Calculations on centrosymmetric orthorhombic (Pbcn) HfO2 with Ti dopants on 6.25% of the metal sites (clamped to the polar phase's (001) plane at -1% biaxial strain, in its own lowest orientation, one quasi-random Hf30Ti2O64 cell) with r2SCAN+rVV10 (remark: not checked against measurements) yield a calculated energy gap (counting any defect levels) of 3.9 eV.
Calculations on the reaction HCHO* → HCO* + H* on Si-terminated IrSi(011) (axes b < a < c) with rev-vdW-DF2 yield a transition-state C–H bond length for the bond being broken of 1.72 Å, an imaginary frequency of the transition state (magnitude, rigid slab) of 490 cm-1, a net atomic Bader charges summed over the adsorbate in the transition state of -0.77 e and a zero-point energy contribution to the forward activation barrier of -0.14 eV.
With HSE06, we obtain for interstitial O in amorphous In-Ga oxide (In:Ga = 1:2) (mean over sites) (remark: a learned potential made the glass; not checked against measurements, and a related check on crystals missed; the RPA puts such levels lower in energy) a (0/2−) CTL below the CBM of 1.25 eV.
Calculations on the exchange of a host Lu atom with a neighboring Lu vacancy in Al2Lu (Fd-3m) (3.34 Å jump with fractional vector 0.25, 0.25, 0.25) with RPBE + a wind-force scattering model (remark: the same calculation in r2SCAN missed its lab check; its sign is often wrong in transition metals) yield an electron-wind parameter K = ρZ_wind for I ∥ jump vector, counted negative when the wind drives the atom along the electron flow of -284 micro-ohm cm.
Calculations on magnesium at a substitutional site (MgC) in C (Fd-3m) (charge -2, no free-carrier scattering) with HSE06 (partly with r2SCAN force constants) + T-matrix and Boltzmann transport (remark: the same calculation in r2SCAN missed its lab check on dopants that give free carriers; from a small supercell, whose images affect the defect strongly) yield a concentration of defects at which the phonon thermal conductivity at 300 K falls by 10% of 1.5e+18 cm⁻³ and a concentration of defects at which the phonon thermal conductivity at 300 K falls by 50% of 2.3e+19 cm⁻³.
With r2SCAN, we obtain for Al-terminated θ-CuAl2(100) with one adsorbed F atom per cell (cut with its top layer 1.09 Å above the next (Al) layer, 115 Å² surface cell) (remark: not checked against measurements; the bare face reconstructs in this cell) a share of surface-reflected electrons that conserve k∥ of 0.69 and an electron band-switching probability on reflection of 0.26.
Calculations on polar Pca2₁ ZrO2 containing In on 6.25% of cation sites together with compensating O-site vacancies on 1.56% of O sites ((111) film at -2% biaxial strain, one quasi-random Zr30In2O63 cell) with r2SCAN+rVV10 yield a calculated density of 6.186 g cm⁻³ and an effective frequency of the polar lattice vibrations of 312 cm-1.
Calculations on F_1 on W(110) with transition-state theory on r2SCAN+rVV10 (remark: this method missed its lab check on barriers) yield a Γ_hop per path in the second easiest direction at 25 °C of 4.8e+09 s⁻¹, a Γ_hop per path in the second easiest direction at 100 °C of 2e+10 s⁻¹, a Γ_hop per path in the second easiest direction at 250 °C of 9.7e+10 s⁻¹ and a Γ_hop per path in the second easiest direction at 400 °C of 2.4e+11 s⁻¹.
Calculations on a stack of SiO2 on Si(001) under 1.5% biaxial tension (interface 2) with HISS (remark: one small model of the interface; the same calculation in HSE06 missed its lab check) yield a VBM difference, Si minus amorphous SiO2 of 4.78 eV and a conduction band offset, EC(a-SiO2) − EC(Si) of 2.62 eV.
With r2SCAN, we obtain for substitutional iron on the aluminum site (FeAl) in sapphire (Al2O3) (net spin 3 μB at charge +2 and 2 μB at charge +1) (remark: such values missed their lab check) a relaxation energy in charge state +2, from the equilibrium geometry of charge state +1 of 0.77 eV, a mean number of phonons emitted (Huang–Rhys factor) on relaxing in charge state +2 from the charge +1 geometry of 9.1, an accepting-mode phonon energy ħΩ for charge state +2, along the +2/+1 configuration coordinate of 70 meV, a relaxation energy in charge state +1, from the equilibrium geometry of charge state +2 of 0.85 eV, a mean number of phonons emitted (Huang–Rhys factor) on relaxing in charge state +1 from the charge +2 geometry of 9.6 and an accepting-mode phonon energy ħΩ for charge state +1, along the +2/+1 configuration coordinate of 75 meV.
Calculations on gaseous Te(NH2)(NEtMe) (name: amido(ethylmethylamido)tellurium) with ωB97X-D3(BJ) yield a Hirshfeld atomic charge of Te of 0.23 e, a net Hirshfeld charge on the amido (NH2) group of -0.10 e and a NMeEt ligand charge (Hirshfeld) of -0.13 e.
Calculations on a free-standing (100) film of 12 cation layers cut from tetragonal (P42/nmc) ZrO2 (indexed on a 3.6 × 3.6 × 5.2 Å cell, bare) with r2SCAN+rVV10 (remark: not checked against measurements) yield a d_1,2 (cation layers numbered from the surface, mean of both surfaces) of 1.196 Å, a d_2,3 (cation layers numbered from the surface, mean of both surfaces) of 2.404 Å, a d_3,4 (cation layers numbered from the surface, mean of both surfaces) of 1.445 Å, a d_4,5 (cation layers numbered from the surface, mean of both surfaces) of 2.107 Å, a d_5,6 (cation layers numbered from the surface, mean of both surfaces) of 1.584 Å and a d_6,7 (cation layers numbered from the surface, mean of both surfaces) of 2.012 Å.
Calculations on a gallium vacancy defect next to substitutional oxygen on the nitrogen site (VGa–ON) in wurtzite GaN (P63mc) (charge 0, spin 1, about Cs symmetry, nucleus: Ga with 4 N at 1.92 to 1.95 Å, 1.92 Å from the atom with the most spin, mean of 2 alike, the higher in isotropic coupling's size of 2 such) with HSE06 (remark: the ground state is unsure; the isotropic part lacks core polarization) yield a smallest-magnitude principal value of the ⁶⁹Ga hyperfine tensor of -50.4 MHz, a ⁶⁹Ga A-tensor eigenvalue of intermediate magnitude of -51.3 MHz and a principal value of A(⁶⁹Ga) with the greatest magnitude of -51.9 MHz.
Calculations on an In atom (bonded to 5 O; to 6 O without the defect; 2.15 Å from the defect) at an O vacancy (charge 0; the missing O was bonded to 3 In and 1 Zn; nearest metals Zn at 1.9 Å, In at 2.0 Å, In at 2.1 Å, In at 2.3 Å and In at 3.7 Å) in a-In–Ga–Zn–O with cation ratio In:Ga:Zn = 4:1:1 with HSE06 on r2SCAN geometries (remark: such values missed their lab check, which had only other elements; a learned potential made the glass; it may ionize in a larger cell) yield a ¹¹⁵In C_Q of 169 MHz.
Calculations on oxygen interstitial (O_i) in amorphous Ga-Zn oxide with Ga:Zn = 1:2 (charge 0, as a peroxide ion, with O bonded to Ga at 1.95 Å, Zn at 2.07 Å, Zn at 2.25 Å, and O bonded to Zn at 2.07 Å, Zn at 2.09 Å) with r2SCAN (remark: a learned potential made the glass) yield a r(O–O) of 1.501 Å, an ω_max of the defect (harmonic, host fixed) of 818 cm-1 and an average Bader charge of those O atoms of -0.71 e.
With r2SCAN+rVV10, we obtain for the band of the Ge-H stretch of GeH bonded to two Ge and Si (one mode per cell) at the reacting site after the step Si-H* + Hf(NMe2)4 → Si-Hf(NMe2)3* + HNMe2 on H-terminated Si0.5Ge0.5(100)-(2×1) (one H per dimer atom) (1.2 nm² cell) (remark: one random arrangement of the alloy; the product may have lower forms) a harm. freq. of 2020 cm-1, an anharmonic wavenumber estimated from a Morse potential of 1938 cm-1 and a harmonic wavenumber ν̃ of the deuterated analogue (D instead of H) of 1438 cm-1.